Simulation summary

| crystal | case | functional | remark | ¹⁷O C_Q [MHz] | quadrupolar asymmetry parameter η_Q |
|---|---|---|---|---|---|
| InGaZnO₄ (amorphous) | O atom (bonded to 3 In; 3.96 Å from the defect) at interstitial H (charge -1; as a hydroxyl; nearest metals Zn at 2.3 Å, Ga at 2.3 Å, In at 2.6 Å, Ga at 2.7 Å and Ga at 3.2 Å) | r2SCAN | such values missed their lab check; a learned potential made the glass; it may ionize in a larger cell; metals trap two of the electrons, and in HSE06 such forms are almost never as stable as charge +1; includes a lasting rearrangement of the glass; the sign means little, as η is near 1 | 4.47 | 0.98 |